Calculated properties

| compound | case | functional | remark | result |
|---|---|---|---|---|
| gaseous Ti(MeCp)Cl3⁺ | doublet, cation of: trichloro(methylcyclopentadienyl)titanium | ωB97X-D3(BJ) | - | ZPE 3.155 eV |
| gaseous ZnEt(SMe)⁻ | doublet, anion of: ethyl(methanethiolato)zinc | ωB97X-D3(BJ) | - | ZPE 2.777 eV |
| gaseous AlMe3(PH3) | name: trimethyl(phosphine)aluminium | ωB97X-D3(BJ) | - | ZPE 3.639 eV |
| gaseous AlO2 | name: aluminium dioxide | ωB97X-D3(BJ) | - | ZPE 0.141 eV |
| gaseous Mn(MeCp)(CO)2⁻ | doublet, anion of: dicarbonyl(methylcyclopentadienyl)manganese | ωB97X-D3(BJ) | - | ZPE 3.485 eV |
| gaseous SeBr(NH2)⁻ | doublet, in loosely held pieces, anion of: amidobromoselenium | ωB97X-D3(BJ) | - | ZPE 0.693 eV; harmonic wavenumber of the lowest-frequency vibration 55 cm^-1; highest normal-mode frequency (harmonic) 3675 cm^-1 |
| gaseous HfMe(NMe2)2⁺ | singlet, cation of: bis(dimethylamido)(methyl)hafnium | ωB97X-D3(BJ) | - | ZPE 5.430 eV |
| gaseous ZrEtCl3⁺ | doublet, cation of: trichloro(ethyl)zirconium | ωB97X-D3(BJ) | - | ZPE 1.796 eV |
| gaseous Mo(NtBu)2H⁻ | triplet, anion of: bis(tert-butylimido)hydridomolybdenum | ωB97X-D3(BJ) | a ground state's spin is unsure | ZPE 7.001 eV |
| gaseous ZrCpCl3⁺ | doublet, cation of: trichloro(cyclopentadienyl)zirconium | ωB97X-D3(BJ) | - | ZPE 2.360 eV |
| gaseous SiCl(NH2)3⁻ | doublet, in loosely held pieces, anion of: triaminochlorosilane | ωB97X-D3(BJ) | the ion is at best metastable | ZPE 2.173 eV |
| gaseous SiH2(OEt)2 | name: diethoxysilane | ωB97X-D3(BJ) | - | ZPE 4.380 eV |
| gaseous TaF4Cl⁻ | doublet, anion of: chlorotetrafluorotantalum | ωB97X-D3(BJ) | - | ZPE 0.223 eV; harmonic wavenumber of the lowest-frequency vibration 46 cm^-1; highest normal-mode frequency (harmonic) 635 cm^-1 |
| gaseous Te(SiH3)Cl | name: chloro(silyl)tellurium | ωB97X-D3(BJ) | - | ZPE 0.724 eV; harmonic wavenumber of the lowest-frequency vibration 94 cm^-1; highest normal-mode frequency (harmonic) 2281 cm^-1 |
| gaseous SnHF2 | name: difluorohydridotin | ωB97X-D3(BJ) | - | ZPE 0.260 eV |
| gaseous ScCl3⁻ | doublet, anion of: scandium trichloride | ωB97X-D3(BJ) | - | ZPE 0.080 eV |
| gaseous BMe2(NCO) | name: (isocyanato)dimethylborane | ωB97X-D3(BJ) | - | ZPE 2.488 eV |
| gaseous ZnH(NiPr2) | name: (diisopropylamido)hydridozinc | ωB97X-D3(BJ) | - | ZPE 5.488 eV |
| gaseous InMe(OH) | name: hydroxo(methyl)indium | ωB97X-D3(BJ) | - | ZPE 1.298 eV; harmonic wavenumber of the lowest-frequency vibration 17 cm^-1; highest normal-mode frequency (harmonic) 3906 cm^-1 |
| gaseous MoCp(CO)3 | name: tricarbonyl(cyclopentadienyl)molybdenum | ωB97X-D3(BJ) | - | ZPE 3.002 eV |
| gaseous CoCl2(NHMe2)⁺ | quintet, cation of: dichloro(dimethylamine)cobalt | ωB97X-D3(BJ) | - | ZPE 2.689 eV |
| gaseous Mo(NtBu)F2⁻ | doublet, anion of: (tert-butylimido)difluoromolybdenum | ωB97X-D3(BJ) | - | ZPE 3.529 eV |
| gaseous NiCl2(OH2)⁺ | doublet, cation of: aquadichloronickel | ωB97X-D3(BJ) | - | ZPE 0.742 eV; harmonic wavenumber of the lowest-frequency vibration 34 cm^-1; highest normal-mode frequency (harmonic) 3852 cm^-1 |
| gaseous TiCl4(NH3) | name: amminetetrachlorotitanium | ωB97X-D3(BJ) | - | ZPE 1.234 eV |
| gaseous Mo(CF3)Cl5⁻ | doublet, anion of: pentachloro(trifluoromethyl)molybdenum | ωB97X-D3(BJ) | - | ZPE 0.554 eV |
| gaseous Ir(C2H4)(CO) | name: carbonyl(ethylene)iridium | ωB97X-D3(BJ) | - | ZPE 1.677 eV |
| gaseous CrO2F2 | name: difluorodioxochromium | ωB97X-D3(BJ) | - | ZPE 0.343 eV; harmonic wavenumber of the lowest-frequency vibration 233 cm^-1; highest normal-mode frequency (harmonic) 1179 cm^-1 |
| gaseous ZnCpEt | name: (cyclopentadienyl)(ethyl)zinc | ωB97X-D3(BJ) | - | ZPE 4.050 eV |
| gaseous AlMe3⁻ | doublet, anion of: trimethylaluminium (TMA) | ωB97X-D3(BJ) | the ion is at best metastable | ZPE 2.851 eV |
| gaseous Sb(OMe)2 | name: dimethoxoantimony | ωB97X-D3(BJ) | - | ZPE 2.269 eV |
| gaseous SiH2(tBu)⁺ | singlet, cation of: (tert-butyl)dihydridosilicon | ωB97X-D3(BJ) | - | ZPE 3.763 eV |
| gaseous SiCl2(NH3)⁻ | doublet, in loosely held pieces, anion of: amminedichlorosilicon | ωB97X-D3(BJ) | - | ZPE 1.042 eV; harmonic wavenumber of the lowest-frequency vibration 44 cm^-1; highest normal-mode frequency (harmonic) 3580 cm^-1 |